Calculated properties

Task: estimate the DD-PBE0 on HSE06 geometries result for a vacancy on the zirconium sublattice (VZr) in zircon (ZrSiO4) (charge -3, spin 1/2, about Cs symmetry, nucleus: O with 1 Si at 1.63 Å and 2 Zr at 2.13 to 2.32 Å, 2.86 Å from the atom with the most spin, mean of 2 alike) (remark: this charge is never the stable one; the state is in doubt).
Answer: ¹⁷O isotropic hyperfine coupling constant -3.85 MHz, ¹⁷O dipolar hyperfine coupling T (A∥ = a_iso + 2T) -3.51 MHz and Voronoi atomic spin population ρ 0.018 electrons

Task: estimate the HSE06-D3(BJ) on r2SCAN+rVV10 geometries result for one CO2 molecule on unsupported monolayer h-BN containing a four-vacancy cluster (one N site and its three first neighbors) with substitutional O at its 6 edge sites (in its well within the opening).
Answer: computed Γ-point energy gap Eg in a supercell with 68 sheet atoms 5.92 eV

Task: estimate the HSE result for C15 LuRh2 (Fd-3m) (r2SCAN structure).
Answer: G/A (ballistic) across (001) 0.498 ×10¹⁵ S/m², G/A (ballistic) across (110) 0.501 ×10¹⁵ S/m² and G/A (ballistic) across (111) 0.484 ×10¹⁵ S/m²

Task: estimate the ωB97M-V//ωB97X-D3(BJ) result for the gas-phase reaction Al(CH3CH(CH3)O)(CH3)2 + cyclo[CH2SiH2CH2SiH2] → Al(CH2SiH2CH2SiH2OCH(CH3)2)(CH3)2 (second reactant: a molecular model of a carbosilane ring of two Si; surface modeled: a low-k organosilicate) (remark: not checked against measurements; another of the model's groups binds in the highest saddle, which may lie too low).
Answer: activation enthalpy at 298 K relative to the separated reactants on the singlet surface -9.6 kJ/mol

Task: estimate the r2SCAN+rVV10//rev-vdW-DF2 result for dissociation of adsorbed BBB into B2* and B* on Al-terminated Al3Ta(110) (remark: the same calculation in rev-vdW-DF2 missed its lab check).
Answer: activation energy from the adsorbed reactant 1.80 eV

Q: What does r²SCAN give for wurtzite AlN with 12.5% Ca and 12.5% Zr on the cation sublattice (stress-free, one quasi-random Al36Ca6Zr6N48 cell, single domain) (remark: the same calculation in r2SCAN+rVV10 missed its lab check)?
A: The piezoelectric charge coefficient (d33) is 12.6 pm/V, the piezoelectric charge coefficient (d31) is -4.8 pm/V, the piezoelectric charge coefficient (d15) is -3.0 pm/V and the effective piezoelectric coefficient d33,f of a clamped film along c is 7.97 pm/V.

Q: What does ωB97M(2)//PBE0-D3(BJ) give for the gas-phase reaction Sr(NMe2)2 → Sr(NMe2) + NMe2 (remark: not checked against measurements)?
A: The bond dissociation energy at 298 K (as an enthalpy) is 240.4 kJ/mol.

Q: What does r2SCAN + dilute-defect thermodynamics give for Nb on Al's site in Al3Nb (I4/mmm) (site of multiplicity 2 and symmetry 4/mmm, D022 structure) (remark: not checked against measurements)?
A: The apparent defect formation energy at 300 °C, stoichiometric composition is 1.86 eV, the effective defect formation energy E_f,eff from the local Arrhenius slope of concentration at 300 °C, off-stoichiometric with 0.2 at.% excess Al is 4.35 eV and the effective defect formation energy E_f,eff from the local Arrhenius slope of concentration at 300 °C, off-stoichiometric with 0.2 at.% excess Nb is 0.00 eV.